First-principles data

bare AlN(10-10), F atom (in C4F3; bonded to C; F-C 1.34 Å; one of 2 alike) of reacted hexafluorobutadiene (split into 3 × F (on Al) and C4F3 (on Al and N)), coverage 1.08 per nm² by HSE06 ΔSCF on r2SCAN+rVV10 geometries (remark: not checked against measurements; other products may be lower) -> core-level F 1s binding-energy shift (relative to F bonded to C in gaseous C4F6, a weighted mean over 6 such atoms) -3.41 eV